ωB97X-D3(BJ) predicts that the transition state for formation of Mo(CH₂CHCH₂)₃(SiH₃) and SiH₃CH₂CHCH₂ from Mo(CH₂CHCH₂)₄ and Si₂H₆ by homogeneous vapor-phase silylation (singlet path) has a Mo-C distance (breaking bond) of 2.56 Å, a Mo-C Mayer bond order (breaking bond) of 0.41, a Si-Si distance (breaking bond) of 2.78 Å, a Si-Si Mayer bond order (breaking bond) of 0.22, a Mo-Si distance (forming bond) of 2.66 Å and a Mo-Si Mayer bond order (forming bond) of 0.68. ωB97X-D3(BJ) gives the transition state of the gas-phase ligand exchange MoCp2Cl2 + AlH3 → MoHCpCl2 + AlH2Cp (singlet path, step 2 of 2) a Mo-C distance (bond that the reaction breaks) of 2.78 Å, a Mo-C Mayer bond order (bond that the reaction breaks) of 0.51, a Al-H distance (bond that the reaction breaks) of 1.74 Å, a Al-H Mayer bond order (bond that the reaction breaks) of 0.44, a Mo-H distance (bond that the reaction forms) of 1.76 Å and a Mo-H Mayer bond order (bond that the reaction forms) of 0.51.